Computed values

AgIr$_{2}$Rh (P3m1) by r2SCAN meta-GGA => enthalpy of formation 0.2 eV/atom
Ti3Ru2Os (P-3m1) by PET-OMAD-S (machine-learned potential) => enthalpy of formation -0.7 eV/atom
WMoSi (F-43m) by DFT (PBEsol) => enthalpy of formation 0.5 eV/atom
CHfN$_{2}$Ti$_{2}$ (I4mm) by DFT (PBEsol) => enthalpy of formation -1.6 eV/atom
AgSn$_{3}$ (I4/mmm) by PET-OMat-S (machine-learned potential) => enthalpy of formation 0.0 eV/atom
Pt$_{6}$SnZn (Fm-3m) by DFT-LDA (remark: doubtful: it includes the strain energy of another functional's geometry) => enthalpy of formation -0.3 eV/atom
PbGaSnH (P3m1) by MACE-MPA-0 (machine-learned potential) => enthalpy of formation 0.1 eV/atom
WMoCSi (P3m1) by DFT-LDA => enthalpy of formation -0.1 eV/atom
SrCdSi (P-6m2) by r2SCAN meta-GGA => enthalpy of formation -0.4 eV/atom
ordered Na$_{0.25}$Li$_{0.75}$Br (Pm-3m) by PET-OMAD-S (machine-learned potential) => enthalpy of formation -1.6 eV/atom
Na$_{3}$Se$_{4}$V (I-43m) by DFT (PBEsol) => enthalpy of formation -0.9 eV/atom
NbMo2CN2 (P-6m2) by PET-OMat-S (machine-learned potential) => enthalpy of formation -0.6 eV/atom
AlRuTa$_{2}$ (I4/mmm) by r2SCAN meta-GGA => enthalpy of formation -0.2 eV/atom
N$_{3}$Ta$_{2}$V (P-6m2) by DFT-LDA (remark: doubtful: it includes the strain energy of another functional's geometry) => enthalpy of formation -1.5 eV/atom
LiCu3 (Pm-3m) by DFT (PBEsol) => enthalpy of formation 0.0 eV/atom
TaWNb2 (Fm-3m) by DFT-LDA (remark: doubtful: it includes the strain energy of another functional's geometry) => enthalpy of formation 0.0 eV/atom